DFT results

Crystal & Case & Functional & Electronic energy of the octet relative to the sextet [eV] \\
\hline
gaseous Cr(C6H6)⁻ & sextet, in loosely held pieces, anion of: (benzene)chromium & ωB97M-V//ωB97X-D3(BJ) & 1.07 \\